Simulation summary

Compound  Symmetry  Functional  Result
delafossite copper aluminum oxide  R3̄m  TPSS  theoretical minimum direct band gap 2.636 eV
trigonal LaInTe₃  P3m1  MACE-MPA-0+D3(BJ) (machine-learned potential)  volume 36.9 Å^3/atom